First-principles data

Task: estimate the DFT-r2SCAN result for an O atom (bonded to 1 In and 2 Ga; 2.63 Å from the defect) at interstitial H (charge -1; as a hydroxyl; nearest metals Ga at 2.3 Å, Ga at 2.3 Å, Ga at 2.7 Å, In at 2.8 Å and In at 2.9 Å) in amorphous In-Ga-Zn oxide (In:Ga:Zn = 2:3:1) (remark: not checked against measurements; a learned potential made the glass; metals trap two of the electrons, and in HSE06 such forms are almost never as stable as charge +1; without the cell's charged background, about 0.2 eV higher per unit of positive charge; with the core hole its sign may differ).
Answer: initial-state O 1s binding-energy shift (relative to its element's mean in the defect-free film) 0.58 eV and initial-state O 1s binding-energy shift (relative to the same atom without the defect) 0.07 eV

Q: What does DFT-r2SCAN give for an O atom (bonded to 3 Ga; 2.45 Å from the defect) at an O vacancy holding one H (charge -1; as H on metal; the missing O was bonded to 3 Ga; nearest metals Ga at 1.5 Å, Ga at 1.7 Å, Ga at 2.1 Å, Zn at 3.6 Å and Ga at 3.6 Å) in amorphous GaZnO_x (Ga/Zn = 2/1) (remark: not checked against measurements; a learned potential made the glass; metals trap two of the electrons; without the cell's charged background, about 0.2 eV higher per unit of positive charge; with the core hole its sign may differ)?
A: The initial-state O 1s binding-energy shift (relative to its element's mean in the defect-free film) is 0.37 eV and the initial-state O 1s binding-energy shift (relative to the same atom without the defect) is -0.33 eV.